Calculated properties

BiIn$_4$ (P$\bar{3}$m1) by PBEsol (remark: doubtful: differences from other cells or methods may come from unequal k-meshes, smearings or other settings) → density of electronic states g(E) within roughly 0.4 eV on either side of the Fermi level 0.454 states/eV per atom
TaNbSe2S2 (Cm), 1 + 1 superlattice by optB88-vdW → density of electronic states g(E) within roughly 0.4 eV on either side of the Fermi level 0.516 states/eV per atom
Cu$_2$RbCsSSe (Cm), 2 + 2 superlattice by HSE06 → mean bond length at the Cs site for 9-fold coordination 3.715 Å, mean bond length at the Rb site for 9-fold coordination 3.665 Å
Ni$_3$CoSe$_4$ (P$\bar{4}$3m) by PBEsol → volume per atom 17.7 Å^3/atom
YScN2 (P4/mmm), 3 + 3 superlattice by PBEsol → volume per atom 12.8 Å^3/atom
BeAlGaTe4 (I-4), 1 + 1 superlattice by HSE06 → calculated E$_g$ 1.62 eV
AuLa$_2$LiO$_2$Te$_2$ (P$\bar{4}$m2) by r2SCAN → volume per atom 21.7 Å^3/atom
GdZn2Ge2 (I4/mmm, No. 139) by MACE-MPA-0 (machine-learned potential) → volume per atom 19.1 Å^3/atom
Ag$_2$SiSTe$_2$ (Cmc2$_1$) by MS-B86bl → directionally averaged hole effective mass (harmonic mean) 0.685 m0
MnCsBr$_3$ (P6$_3$/mmc) by SOGGA (remark: not the ground state) → total magnetic moment per atom 1.00 μB per atom
PtCuSc$_3$ (P2/m), 1 + 1 superlattice by PET-MAD-S 1.6 (machine-learned potential) → E$_f$ -0.64 eV per atom
NiCoSi$_2$ (Pmm2), 3 + 3 superlattice by PBEsol → mean bond length at the Co site for 10-fold coordination 2.469 Å
InGaAl2N3P (R3m), 2 + 2 superlattice by r2SCAN → calculated density 4.668 g/cm^3, mean nearest-neighbour (NN) spacing 2.000 Å, a-axis lattice constant 3.217 Å, cell parameter along the c axis 74.18 Å, average distance from Ga to the nearest atom 1.934 Å, average distance from In to the nearest atom 2.219 Å
GaZnTi (P6$_3$/mmc) by PBEsol → calculated E$_g$ 0.00 eV
Au$_2$W$_3$Ta$_3$ (R$\bar{3}$), 2 + 2 superlattice by LDA (remark: doubtful: it includes the strain energy of another functional's geometry) → E$_f$ 0.12 eV per atom
Ni$_4$Cr (I4/m) by PBEsol → E$_f$ -0.03 eV per atom
CdAlPt$_4$Ca$_4$ (Pmmn), 2 + 2 superlattice by r2SCAN → mean bond length at the Cd site for 4-fold coordination 2.736 Å
Zn$_4$Eu$_2$Si$_3$Ge (Amm2) by r2SCAN → E$_f$ -0.43 eV per atom
Ta6RhSb (Pm-3), 1 + 1 superlattice by r2SCAN → density of electronic states g(E) within roughly 0.4 eV on either side of the Fermi level 0.997 states/eV per atom
Li$_2$SiTe$_3$ (Imm2) by TPSS → volume per atom 29.8 Å^3/atom
TiNbAl2 (P4/mmm), 3 + 3 superlattice by HSE06 (remark: doubtful) → density of electronic states g(E) within roughly 0.4 eV on either side of the Fermi level 0.444 states/eV per atom, Hill shear modulus 81.54 GPa, Hill-averaged Young's modulus 204.8 GPa, Hill-averaged Poisson ratio 0.256, longitudinal sound velocity v$_l$ (polycrystalline) 7.080 km s⁻¹, transverse acoustic velocity v$_T$ in polycrystalline form 4.057 km s⁻¹
Hf2CrZn (P4/mmm) by r2SCAN → volume per atom 17.2 Å^3/atom
SnTeSe (P3m1), 3 + 3 superlattice by optPBE-vdW → volume per atom 30.7 Å^3/atom
Mo$_2$C (P$\bar{3}$m1) by r²SCAN+SOC → volume per atom 12.5 Å^3/atom
CuSrP (P$\bar{6}$m2) by HSE06 → volume per atom 21.0 Å^3/atom
Ti$_2$CdZnO$_6$ (R3), 1 + 1 superlattice by HSE06 → calculated E$_g$ 4.48 eV
Cu$_2$PtAg (P2/m), 1 + 1 superlattice by r2SCAN → mean bond length at the Pt site for 12-fold coordination 2.713 Å, mean bond length at the Ag site for 12-fold coordination 2.713 Å
AgCuRu$_2$Mg$_4$ (P4/mmm), 1 + 1 superlattice by PBEsol → volume per atom 15.3 Å^3/atom
Ti$_6$TeS (C2/m), 2 + 2 superlattice by HSE06 → volume per atom 16.5 Å^3/atom
SnCoMn$_2$ (F$\bar{4}$3m) by HSE06 → density of electronic states g(E) within roughly 0.4 eV on either side of the Fermi level 0.127 states/eV per atom, spin polarisation in the vicinity of the Fermi level 81.83 %, largest local magnetic moment (spin contribution) 3.917 Bohr magnetons
GaAlZnCoSc$_4$ (R$\bar{3}$m), 2 + 2 superlattice by PBEsol → calculated E$_g$ 0.00 eV
InTlHf$_2$Sc$_4$ (P4/mmm), 1 + 1 superlattice by HSE06 → volume per atom 23.1 Å^3/atom